First-principles data

When LiNiAl₅ (space group P4/mmm, no. 123) is calculated with phonons alone in PBEsol, at 300 K, the electron mean free path λ (300 K) is 12.8 nm.

We ran phonons alone in PBEsol, at 300 K on BaAuGe (space group Imm2, no. 44) and found that its electron mean free path λ (300 K) is 10.7 nm.

We ran phonons alone in PBEsol, at 300 K on cubic Laves phase LuAl₂ (space group Fd3̄m, no. 227) and found that its electron mean free path λ (300 K) is 6.8 nm.

We ran phonons alone in PBEsol, at 300 K on V₂ZnC (space group P6₃/mmc, no. 194) and found that its electron mean free path λ (300 K) is 5.6 nm.

When CsRuIrAs2 (space group I-4m2) is calculated with phonons alone in PBEsol, at 300 K, the electron mean free path λ (300 K) is 14.5 nm.

We ran phonons alone in PBEsol, at 300 K on LiAl2 (space group I4/mmm) and found that its electron mean free path λ (300 K) is 14.6 nm.

When HfOs (space group Pm-3m) is calculated with phonons alone in r2SCAN, at 300 K, the electron mean free path λ (300 K) is 81.7 nm.

We ran phonons alone in PBEsol, at 300 K on fluorite-type YH₂ and found that its electron mean free path λ (300 K) is 11.7 nm.

When LaIr₂Sn₂ (space group I4/mmm, no. 139) is calculated with phonons alone in PBEsol, at 300 K, the electron mean free path λ (300 K) is 6.9 nm.

When Mg₂RhH₂ (space group I4/mmm, no. 139) is calculated with phonons alone in PBEsol, at 300 K, the electron mean free path λ (300 K) is 7.8 nm.

We ran phonons alone in PBEsol, at 300 K on BaCuSn2 (space group Cmcm) and found that its electron mean free path λ (300 K) is 6.7 nm.

When CrB-type YSi is calculated with phonons alone in PBEsol, at 300 K, the electron mean free path λ (300 K) is 8.3 nm.

We ran phonons alone in PBEsol, at 300 K on Li₂AuIn (space group F4̄3m, no. 216) and found that its electron mean free path λ (300 K) is 11.3 nm.

When Pt3Hg (space group P4/mmm) is calculated with phonons alone in PBEsol, at 300 K, the electron mean free path λ (300 K) is 6.9 nm.

When LiPt (space group P6̄m2, no. 187) is calculated with phonons alone in PBEsol, at 300 K, the electron mean free path λ (300 K) is 24.5 nm.

When CaLu₂BiPo₂ (space group P3̄m1, no. 164) is calculated with phonons alone in PBEsol, at 300 K, the electron mean free path λ (300 K) is 10.8 nm.

When Ca2TlN (space group Cmcm) is calculated with phonons alone in PBEsol, at 300 K, the electron mean free path λ (300 K) is 3.7 nm.

We ran phonons alone in PBEsol, at 300 K on Lu2AlSi2 (space group Immm) and found that its electron mean free path λ (300 K) is 8.0 nm.

We ran phonons alone in PBEsol, at 300 K on Li₅Tl₂ (space group R3̄m, no. 166) and found that its electron mean free path λ (300 K) is 7.3 nm.

When PaGeAs (space group P4/nmm) is calculated with phonons alone in r2SCAN, at 300 K, the electron mean free path λ (300 K) is 7.0 nm.

We ran phonons alone in PBEsol, at 300 K on RbCu₄PoS₂ (space group P4/mmm, no. 123) and found that its electron mean free path λ (300 K) is 9.6 nm.

When Sc₃SnB (space group Pm3̄m, no. 221) is calculated with phonons alone in r2SCAN, at 300 K, the electron mean free path λ (300 K) is 12.6 nm.

We ran phonons alone in r2SCAN, at 300 K on InTiS₂ (space group R3̄m, no. 166) and found that its electron mean free path λ (300 K) is 2.8 nm.

When Y₂PPo (space group R3̄m, no. 166) is calculated with phonons alone in PBEsol, at 300 K, the electron mean free path λ (300 K) is 8.2 nm.

We ran phonons alone in PBEsol, at 300 K on Hf₃TaC₄ (space group R3̄m, no. 166) and found that its electron mean free path λ (300 K) is 8.2 nm.

We ran phonons alone in PBEsol, at 300 K on Sc₄CS₃ (space group R3̄m, no. 166) and found that its electron mean free path λ (300 K) is 7.1 nm.

When LaRuGe (space group P4/nmm) is calculated with phonons alone in PBEsol, at 300 K, the electron mean free path λ (300 K) is 3.0 nm.

When V₂CP MAX phase (space group P6₃/mmc, no. 194) is calculated with phonons alone in PBEsol, at 300 K, the electron mean free path λ (300 K) is 6.8 nm.

We ran phonons alone in PBEsol, at 300 K on AcAl₂Si₂ (space group P3̄m1, no. 164) and found that its electron mean free path λ (300 K) is 10.2 nm.

When Li₂PtAl (space group F4̄3m, no. 216) is calculated with phonons alone in PBEsol, at 300 K, the electron mean free path λ (300 K) is 12.9 nm.

We ran phonons alone in r2SCAN, at 300 K on Y₃InN (space group Pm3̄m, no. 221) and found that its electron mean free path λ (300 K) is 9.6 nm.

We ran phonons alone in PBEsol, at 300 K on TaPd2 (space group Immm) and found that its electron mean free path λ (300 K) is 8.4 nm.